DFT results

Within r²SCAN+rVV10, Li4TlInBi2 (space group P-3m1) is found to have a cell volume per atom of 22.3 Å³/atom.